At the DFT-PBEsol level, tetragonal Zn$_{3}$Au$_{4}$Fe [P4/mmm] shows a density of electronic states g(E) within roughly 0.4 eV on either side of the Fermi level of 0.455 states/eV per atom, a near-E$_{F}$ spin polarization of -37.73 % and a largest atomic spin magnetic moment of 2.854 Bohr magnetons. At the DFT-PBEsol level, hexagonal TiHfAsP [P-6m2] shows a density of electronic states g(E) within roughly 0.4 eV on either side of the Fermi level of 0.328 states/eV per atom. At the DFT (r2SCAN) level, Ir-site Au (site 2 of 4) in tetragonal RhIr$_{9}$Nb$_{2}$ [P4/mmm] (2.78% Au doping) shows a density of electronic states g(E) within roughly 0.4 eV on either side of the Fermi level of 0.760 states/eV per atom. At the r2SCAN+D3(BJ) level, Nb2W2S7Se [P3m1] shows a density of electronic states g(E) within roughly 0.4 eV on either side of the Fermi level of 0.359 states/eV per atom.